Calculated properties

clean Ru(0001), Cl atom (bonded to 3 Ru of the surface; one of 2 alike) of the adsorbed product of the step TiCl3* → TiCl2* + Cl* (earlier: TiCl4 dissociates at its bond to Cl), surface coverage 0.99 nm⁻² / r2SCAN on r2SCAN+rVV10 geometries (remark: the product may have lower forms) / Bader charge of Cl (ground state): -0.47 e / Bader charge of Cl (with the core hole, counting its charge): -0.03 e / adsorbate's gain of Bader electrons with the core hole (which overstates the charge transfer): 0.62
amorphous Al2O3 with 7.2 OH per nm², Cl atom (bonded to Zr, and to Al of the surface) of intact adsorbed ZrCl4, coverage 0.90 per nm² / r2SCAN on r2SCAN+rVV10 geometries (remark: one small patch, and a learned potential made the glass; the surface is metastable, as it has a lower form; a bond of the surface opens) / Bader charge of Cl (ground state): -0.74 e / Bader charge of Cl (with the core hole, counting its charge): 0.01 e / adsorbate's gain of Bader electrons with the core hole (which overstates the charge transfer): 0.15
adsorbate-free Si(100) with buckled Si-Si dimers in a p(2×2) arrangement, Cl atom (bonded to Si of the surface; one of 3 alike) of reacted PCl3 (split into P (on Si) and 3 × Cl (on Si)), surface coverage 0.85 nm⁻² / r2SCAN on r2SCAN+rVV10 geometries (remark: other products may be lower) / Bader charge of Cl (ground state): -0.75 e / Bader charge of Cl (with the core hole, counting its charge): -0.02 e / adsorbate's gain of Bader electrons with the core hole (which overstates the charge transfer): 0.25 / range of the initial-state Cl 2p3/2 shifts over the like atoms (highest less lowest): 0.12 eV
amorphous SiO<sub>2</sub> surface at a coverage of 4.1 OH per nm², Cl atom (in Cl3Ta; bonded to Ta; accepting an H bond from O; Cl-Ta 2.33 Å; one of 2 alike) of the adsorbed product of the step O-H* + O-TaCl4* → (O)2TaCl3* + HCl (earlier: TaCl5 binds at O-H and loses Cl as HCl), surface coverage 0.69 nm⁻² / r2SCAN on r2SCAN+rVV10 geometries (remark: one small patch, and a learned potential made the glass; the surface is metastable, as it has a lower form; the product may have lower forms) / Bader charge of Cl (ground state): -0.56 e / Bader charge of Cl (with the core hole, counting its charge): 0.10 e / adsorbate's gain of Bader electrons with the core hole (which overstates the charge transfer): 0.21 / range of the initial-state Cl 2p3/2 shifts over the like atoms (highest less lowest): 0.30 eV
bare Ir(111), Cl atom (bonded to Hf) of intact adsorbed HfCl4, coverage 0.98 per nm² / r2SCAN on r2SCAN+rVV10 geometries (remark: a charge-transfer final state, so the main line may lie higher) / Bader charge of Cl (with the core hole, counting its charge): 0.05 e / adsorbate's gain of Bader electrons with the core hole (which overstates the charge transfer): 0.63
NiSi(010) (clean surface, Pnma indexing, b = shortest axis), Cl atom (bonded to Si of the surface; Cl-surface Si 2.12 Å) of reacted GeCl4 (split into Cl3Ge (on Ni and Si) and Cl (on Si)), surface coverage 0.89 nm⁻² / r2SCAN on r2SCAN+rVV10 geometries (remark: the thin slab distorts; the surface is metastable, as it has a lower form; other products may be lower) / Bader charge of Cl (ground state): -0.76 e / Bader charge of Cl (with the core hole, counting its charge): -0.09 e / adsorbate's gain of Bader electrons with the core hole (which overstates the charge transfer): 0.46
clean TiN(100), Cl atom (bonded to Si, and to Ti of the surface) of intact adsorbed SiMe3Cl, surface coverage 0.86 nm⁻² / r2SCAN on r2SCAN+rVV10 geometries (remark: at best metastable, as a reacted form is lower; the hole is probably overscreened in this small cell) / Bader charge of Cl (with the core hole, counting its charge): -0.15 e / adsorbate's gain of Bader electrons with the core hole (which overstates the charge transfer): 0.51
clean RuAl(110), Cl atom (bonded to Al and 2 Ru of the surface) of reacted TaCl5 (split into Cl4Ta (on Al and Ru) and Cl (on Al and Ru)), surface coverage 1.00 nm⁻² / r2SCAN on r2SCAN+rVV10 geometries (remark: other products may be lower) / Bader charge of Cl (ground state): -0.62 e / Bader charge of Cl (with the core hole, counting its charge): -0.11 e / adsorbate's gain of Bader electrons with the core hole (which overstates the charge transfer): 0.57
bare Cu(111), Cl atom (in CH3Cl2Si; bonded to Si, and to Cu of the surface) of reacted SiMeCl3 (split into CH3Cl2Si (on Cu) and Cl (on Cu)), coverage 1.14 per nm² / r2SCAN on r2SCAN+rVV10 geometries (remark: other products may be lower) / Bader charge of Cl (ground state): -0.72 e / Bader charge of Cl (with the core hole, counting its charge): -0.08 e / adsorbate's gain of Bader electrons with the core hole (which overstates the charge transfer): 0.60
β-gallium sesquioxide, substitutional C on the O site neighboring substitutional Cl on the O site, charge -1, on the O site with 4 Ga at 1.87 to 2.07 Å and the O site with 3 Ga at 1.84 to 1.94 Å, atom: Cl with 3 Ga at 2.20 to 2.50 Å and 2 O at 2.79 Å, part of the defect / DFT (r2SCAN) / Bader charge of Cl (ground state): -0.66 e
clean Rh(111), Cl atom (bonded to Ta) of intact adsorbed TaCl5, surface coverage 1.01 nm⁻² / r2SCAN on r2SCAN+rVV10 geometries (remark: a charge-transfer final state, so the main line may lie higher) / Bader charge of Cl (with the core hole, counting its charge): 0.03 e / adsorbate's gain of Bader electrons with the core hole (which overstates the charge transfer): 0.85
hydroxylated m-HfO<sub>2</sub>(-111) with terminal and bridging OH coverages of 2.3 and 2.3 nm⁻², Cl atom (in Cl3Ti; bonded to Ti) of the adsorbed product of the step O-H* + TiCl4 → O-TiCl3* + HCl, surface coverage 0.76 nm⁻² / r2SCAN on r2SCAN+rVV10 geometries (remark: the product may have lower forms) / Bader charge of Cl (ground state): -0.57 e / Bader charge of Cl (with the core hole, counting its charge): 0.10 e / adsorbate's gain of Bader electrons with the core hole (which overstates the charge transfer): 0.29
amorphous InGaZnO<sub>4</sub> surface at a coverage of 6.9 OH per nm², Cl atom (bonded to B) of intact adsorbed BCl3, surface coverage 0.86 nm⁻² / r2SCAN on r2SCAN+rVV10 geometries (remark: one small patch, and a learned potential made the glass; the surface is metastable, as it has a lower form; a bond of the surface opens) / Bader charge of Cl (ground state): -0.73 e / Bader charge of Cl (with the core hole, counting its charge): 0.04 e / adsorbate's gain of Bader electrons with the core hole (which overstates the charge transfer): 0.16
molybdenum (Mo) (space group Im-3m), Cl interstitial, alternative low-energy site, Cl coordinated by 6 Mo, 1.58 Å from the nearest ideal Mo position / DFT (r2SCAN) / Bader charge of Cl: -1.04 e / Bader volume of Cl: 12.5 Å³
OH-terminated m-ZrO<sub>2</sub>(-111) (4.5 bridging OH nm⁻²), Cl atom (in Cl2HHfO; bonded to Hf, and to Zr of the surface) of the adsorbed product of the step O-HfCl3* + H2O → O-HfCl2(OH)* + HCl (earlier: HfCl4 binds at O-H and loses Cl as HCl), surface coverage 0.75 nm⁻² / r2SCAN on r2SCAN+rVV10 geometries (remark: the product may have lower forms) / Bader charge of Cl (ground state): -0.70 e / Bader charge of Cl (with the core hole, counting its charge): 0.04 e / adsorbate's gain of Bader electrons with the core hole (which overstates the charge transfer): 0.22
TiSi2 (space group Fddd), Cl trapped at a vacancy of Si, Cl next to 5 Ti and 9 Si / DFT (r2SCAN) / Bader charge of Cl: -0.83 e / Bader volume of Cl: 16.7 Å³